DFT results

tetragonal yttrium vanadate (I41/amd) | r²SCAN+rVV10 | density: 4.28 g/cm³ | energy above competing phases: -194 meV/atom | cohesive energy: 6.78 eV/atom [measured: density = 4.22 g/cm³ (298 K)]